Calculated properties

r²SCAN run on orthorhombic ZnIr6Ti5(001) surface (Immm, no. 71), 12.3 Å slab finished: average nearest-neighbor distance = 2.606 Å, film thickness t from the outermost nuclear positions = 10.92 Å, minimum nearest-neighbour distance = 2.495 Å
HSE06 run on monoclinic ordered In0.2Ga0.8P0.8As0.2(010) surface (Cm, no. 8), 7.9 Å slab finished: average nearest-neighbor distance = 2.368 Å, film thickness t from the outermost nuclear positions = 6.557 Å, minimum nearest-neighbour distance = 2.321 Å
PBEsol run on WV, slab cut parallel to the (100) plane, about 8 Å thick, with tantalum in place of the outermost vanadium finished: average nearest-neighbor distance = 2.589 Å, thickness between the outermost atoms = 6.323 Å, distance from a substituent to the closest unsubstituted atom of the slab = 2.663 Å
r²SCAN run on monoclinic Cr3V4(010) surface (Cm, no. 8), 4.3 Å slab finished: average nearest-neighbor distance = 2.266 Å, film thickness t from the outermost nuclear positions = 2.804 Å, minimum nearest-neighbour distance = 2.028 Å
r²SCAN run on monoclinic Sc2NO(001) surface (C2/c, no. 15), 6.7 Å slab finished: average nearest-neighbor distance = 2.181 Å, film thickness t from the outermost nuclear positions = 4.527 Å, minimum nearest-neighbour distance = 2.147 Å
r²SCAN run on rhombohedral ZnNiIrSr(11-20) surface (R3m, no. 160), 6.3 Å slab finished: average nearest-neighbor distance = 2.538 Å, film thickness t from the outermost nuclear positions = 4.430 Å, minimum nearest-neighbour distance = 2.336 Å
r²SCAN run on AgAuAl2O4 (P-6m2), (11-20) surface, 4.3 Å film finished: average nearest-neighbor distance = 1.865 Å, film thickness t from the outermost nuclear positions = 3.096 Å, minimum nearest-neighbour distance = 1.752 Å
r²SCAN run on rhombohedral Pd3Fe(11-20) surface (R-3m, no. 166), 4.1 Å slab finished: average nearest-neighbor distance = 2.540 Å, film thickness t from the outermost nuclear positions = 2.682 Å, minimum nearest-neighbour distance = 2.359 Å
r²SCAN run on hexagonal PdScP(10-10) surface (P-62m, no. 189), 5.7 Å slab finished: average nearest-neighbor distance = 2.543 Å, film thickness t from the outermost nuclear positions = 4.340 Å, minimum nearest-neighbour distance = 2.499 Å
PBEsol run on BiGaSe3 (P21/m), (010) surface, 7.8 Å film finished: average nearest-neighbor distance = 2.498 Å, film thickness t from the outermost nuclear positions = 6.757 Å, minimum nearest-neighbour distance = 2.315 Å
r²SCAN run on cubic In2Mg6N(111) surface (Fm-3m, no. 225), 15.3 Å slab finished: average nearest-neighbor distance = 2.369 Å, film thickness t from the outermost nuclear positions = 13.33 Å, minimum nearest-neighbour distance = 2.151 Å
PBEsol run on SrAuP, (100) film, about 8 Å thick (on the ordered crystal's own axes), with Cu for the outermost Au finished: average nearest-neighbor distance = 2.586 Å, thickness between the outermost atoms = 6.517 Å, distance from a substituent to the closest unsubstituted atom of the slab = 2.302 Å
HSE06 run on orthorhombic Ag2BaGeS4(010) surface (I222, no. 23), 10.3 Å slab finished: average nearest-neighbor distance = 2.412 Å, film thickness t from the outermost nuclear positions = 9.793 Å, minimum nearest-neighbour distance = 2.213 Å
r²SCAN run on orthorhombic Sn2ZnBa(001) surface (Cmcm, no. 63), 9.5 Å slab finished: average nearest-neighbor distance = 2.885 Å, film thickness t from the outermost nuclear positions = 7.543 Å, minimum nearest-neighbour distance = 2.629 Å
HSE06 run on monoclinic BiCdS2Cl(110) surface (C2/m, no. 12), 11.3 Å slab finished: average nearest-neighbor distance = 2.561 Å, film thickness t from the outermost nuclear positions = 10.53 Å, minimum nearest-neighbour distance = 2.521 Å
HSE06 run on hexagonal TlY2RbS4(11-20) surface (P-6m2, no. 187), 4.0 Å slab finished: average nearest-neighbor distance = 2.734 Å, film thickness t from the outermost nuclear positions = 2.564 Å, minimum nearest-neighbour distance = 2.587 Å
r²SCAN run on rhombohedral Sc5C(11-20) surface (R-3m, no. 166), 8.1 Å slab finished: average nearest-neighbor distance = 2.655 Å, film thickness t from the outermost nuclear positions = 6.529 Å, minimum nearest-neighbour distance = 2.148 Å
r²SCAN run on orthorhombic BaCaCdAsBi(010) surface (Cmc2_1, no. 36), 9.3 Å slab finished: average nearest-neighbor distance = 3.001 Å, film thickness t from the outermost nuclear positions = 6.633 Å, minimum nearest-neighbour distance = 2.882 Å
PBEsol run on tetragonal Cr2GdSi2(100) surface (I4/mmm, no. 139), 3.8 Å slab finished: average nearest-neighbor distance = 2.466 Å, film thickness t from the outermost nuclear positions = 2.352 Å, minimum nearest-neighbour distance = 2.320 Å
PBEsol run on YPt2Ga, (10-10) film, about 11 Å thick (on the ordered crystal's own axes), with Au for the outermost Pt finished: average nearest-neighbor distance = 2.680 Å, thickness between the outermost atoms = 10.01 Å, distance from a substituent to the closest unsubstituted atom of the slab = 2.643 Å
r²SCAN run on trigonal InBaGe(11-20) surface (P3m1, no. 156), 11.4 Å slab finished: average nearest-neighbor distance = 2.975 Å, film thickness t from the outermost nuclear positions = 9.785 Å, minimum nearest-neighbour distance = 2.625 Å
HSE06 run on monoclinic sodium carbodiimide (Na2CN2) (C2/m, no. 12), (010) face, 19.8 Å slab finished: average nearest-neighbor distance = 1.695 Å, film thickness t from the outermost nuclear positions = 17.49 Å, minimum nearest-neighbour distance = 1.229 Å
r²SCAN run on triclinic potassium trichloride (KCl3) (P-1, no. 2), (001) face, 22.8 Å slab finished: average nearest-neighbor distance = 2.481 Å, film thickness t from the outermost nuclear positions = 22.03 Å, minimum nearest-neighbour distance = 2.130 Å
r²SCAN run on monoclinic Hg3S2Te(010) surface (Cc, no. 9), 19.4 Å slab finished: average nearest-neighbor distance = 2.587 Å, film thickness t from the outermost nuclear positions = 18.01 Å, minimum nearest-neighbour distance = 2.495 Å